formula, space group, case, method, V/N [Å3/atom]
orthorhombic Ga₂InAs₃, #44, at 1 GPa, PBEsol, 24.0